| Formula | Case | Method | Remark | Size of the quadrupole coupling C_Q of ¹¹⁵In, mean over the 3 sites where it's bonded to 6 O and 1 H [MHz] |
|---|---|---|---|---|
| a-InGaO (In:Ga = 2:1) | nearest metal to an H on metal at interstitial H (charge -1) | HSE06 on r2SCAN geometries | such values missed their lab check, which had only other elements; a learned potential made the glass; some sites include a lasting rearrangement of the glass; most sites probably have a lower form | 289 |